With WC, we obtain for Sc3VRu4 (R-3m) ((0001)-plane biaxial strain: +1.5%) a calculated band gap of 0.00 eV.
With optB86b-vdW, we obtain for ZrSeTe (Immm) (at 4.5 GPa) a calculated band gap of 0.00 eV.
With hybrid DFT (HSE06), we obtain for Mg2Zn2CdSe4Te (Cm) (R3m-type order, 40% pairs of dissimilar atoms) a calculated band gap of 1.50 eV.
Calculations on Cd2Hg2Zn4SeS7 (Pm) (sheared by +4.5% between the [010] and [001] axes) with M06-SX yield a calculated band gap of 1.83 eV.
With hybrid DFT (HSE06), we obtain for ordered Cs1.5Na1.5Bi (P3m1) a calculated band gap of 0.16 eV.
Calculations on SiC2N4 (Pn-3m) (+3.6% biaxial strain in the (111) plane) with TASK yield a calculated band gap of 5.53 eV.
With HSE12s, we obtain for ScLiAlSn (Pmmm) a calculated band gap of 0.00 eV.
With hybrid DFT (HSE06), we obtain for Pb5GeSe3S3 (P4/mmm) a calculated band gap of 0.69 eV.
With TM, we obtain for FeCoZn (P63/mmc) (in the FeCoSi lattice) a calculated band gap of 0.00 eV.
With TPSSh, we obtain for Tl2GeSe3 (P-1) (+1.5% biaxial strain in the (001) plane) a calculated band gap of 1.79 eV. Experimentally, unstrained Tl2GeSe3 (triclinic, P-1) has a band gap of 1.7 eV.
With hybrid DFT (HSE06), we obtain for alpha-B (R-3m) (+1.6% uniaxial strain along [11-20], other dimensions held) a calculated band gap of 2.17 eV. Experiment gives unstrained B (phase not stated) a band gap of 1.55 eV (298 K).
With BEEF-vdW, we obtain for Ta2Cu2C (R-3m) a calculated band gap of 0.00 eV.
With DFT-PBEsol, we obtain for SbSO (I4/mmm) (external pressure of 4 GPa) a calculated band gap of 0.00 eV.
Calculations on gallium phosphide (GaP) (R-3m) with WC+SOC yield a calculated band gap of 0.64 eV. When GaP (phase not stated) is measured, the band gap is 2.24 eV (indirect, approximate).
With HSEsol, we obtain for Rb2SrCdP2 (P-4m2) a calculated band gap of 1.34 eV.
Calculations on Pb3STeSe (C2/m) (-1.2% biaxial strain in the (100) plane) with hybrid DFT (HSE06) yield a calculated band gap of 0.73 eV.
With DFT (LDA), we obtain for Mn5Co (Cmmm) (remark: doubtful) a calculated band gap of 0.00 eV.
With TM, we obtain for UIrGa5 (P4/mmm) (+1% strain applied along the [100] axis) a calculated band gap of 0.00 eV.
With hybrid DFT (HSE06), we obtain for plutonium(III) oxysulfide (Pu2O2S) (P-3m1) a calculated band gap of 0.78 eV.
Calculations on cobalt digermanide (CoGe2) (C2/m) ((001)-plane biaxial strain: +2%) with HISS yield a calculated band gap of 0.00 eV. When unstrained CoGe2 (phase not stated) is measured, the band gap is 0 eV (metallic, no gap).
With hybrid DFT (HSE06), we obtain for Pb3HgSTe3 (R3m) a calculated band gap of 0.43 eV.
Calculations on NiSiP2 (P-4m2) (ε_biax = +1% in the (001) plane, all other strains zero) with hybrid DFT (HSE06) yield a calculated band gap of 0.00 eV.
With hybrid DFT (HSE06), we obtain for Mg3Cd2HgSe6 (P3m1) (external pressure of 2 GPa) a calculated band gap of 1.72 eV.
With hybrid DFT (HSE06), we obtain for Fe6SiC2F6 (P-31m) a calculated band gap of 0.00 eV.
Calculations on Mn6GaGe (P4/mmm) (ε_biax = +2% in the (100) plane, all other strains zero) with hybrid DFT (HSE06) yield a calculated band gap of 0.00 eV.
Calculations on IrCo2PtAl4 (R-3m) with hybrid DFT (HSE06) yield a calculated band gap of 0.00 eV.
Calculations on C3H6N8 (P-1) (external pressure of 1 GPa) with HSE06+D3(BJ) (remark: doubtful: the cell isn't fully relaxed) yield a calculated band gap of 5.28 eV.
With hybrid DFT (HSE06), we obtain for CdSnTe2 (P4/mmm) a calculated band gap of 0.00 eV.
With DFT (LDA), we obtain for Fe2NiB3 (R32) a calculated band gap of 0.00 eV.
With DFT (LDA), we obtain for C20Cl14N4 (P-1) (at 3 GPa) a calculated band gap of 1.18 eV.
With hybrid DFT (HSE06), we obtain for Fe2Co2Ni3 (Cmmm) a calculated band gap of 0.00 eV.
With N12, we obtain for NbZr2SiC4 (P3m1) a calculated band gap of 0.00 eV.